DFT results

formula, space group, case, theory, remark, result
(110)-oriented IrRhIn2 surface, No. 225, 4.5 Å slab, PBEsol+DMFT, -, maximum dynamically screened moment of a d shell in the paramagnetic state 0.108 μB; largest instantaneous d-shell moment m_inst 1.163 μB; quasiparticle mass renormalization 1.098
Zr4NiP, No. 124, "point defect Pt_{Ni}, x_Pt = 25%", PBEsol+DMFT, -, maximum dynamically screened moment of a d shell in the paramagnetic state 0.045 μB; largest instantaneous d-shell moment m_inst 1.055 μB
Ni3Sn2Sb, No. 63, -, PBEsol+DMFT, -, maximum dynamically screened moment of a d shell in the paramagnetic state 0.055 μB; largest instantaneous d-shell moment m_inst 0.969 μB; quasiparticle mass renormalization 1.227
Pt2Ni3, No. 166, "point defect Au_{Pt}, x_Au = 12.5%", PBEsol+DMFT, -, maximum dynamically screened moment of a d shell in the paramagnetic state 0.500 μB; largest instantaneous d-shell moment m_inst 1.065 μB
MgCo3Al2, -, "film with its surfaces parallel to the (110) planes, roughly 8 angstroms thick", PBEsol+DMFT, -, maximum dynamically screened moment of a d shell in the paramagnetic state 0.677 μB; largest instantaneous d-shell moment m_inst 1.414 μB; quasiparticle mass renormalization 1.954
BaFe2F8, No. 5, -, PBEsol+DMFT, -, maximum dynamically screened moment of a d shell in the paramagnetic state 4.802 μB; largest instantaneous d-shell moment m_inst 4.820 μB
(100)-oriented Ca2Ir2Ni surface, No. 71, 4.3 Å slab, PBEsol+DMFT, -, maximum dynamically screened moment of a d shell in the paramagnetic state 0.504 μB; largest instantaneous d-shell moment m_inst 0.990 μB; quasiparticle mass renormalization 2.208
Sr3V2O5H2, No. 71, "point defect N_{O} (site 1 of 3), x_N = 20%", PBEsol+DMFT, not the ground state, maximum dynamically screened moment of a d shell in the paramagnetic state 1.216 μB; largest instantaneous d-shell moment m_inst 1.931 μB
Co2Ni2InSb, No. 187, "neutral point defect v_{In}, 36 atoms/cell", PBEsol+DMFT, not the ground state, maximum dynamically screened moment of a d shell in the paramagnetic state 0.926 μB; largest instantaneous d-shell moment m_inst 1.600 μB
Pt2NiPdS8, No. 2, -, PBEsol+DMFT, -, maximum dynamically screened moment of a d shell in the paramagnetic state 0.118 μB; largest instantaneous d-shell moment m_inst 1.124 μB; quasiparticle mass renormalization 1.092
LiMnPO5, P-1, "neutral Mn vacancy (site 2 of 2), 32-atom cell", PBEsol+DMFT, -, maximum dynamically screened moment of a d shell in the paramagnetic state 2.530 μB; largest instantaneous d-shell moment m_inst 2.852 μB
Hf2Mn3Fe, P63/mmc, -, PBEsol+DMFT, -, maximum dynamically screened moment of a d shell in the paramagnetic state 1.856 μB; largest instantaneous d-shell moment m_inst 2.711 μB; quasiparticle mass renormalization 3.202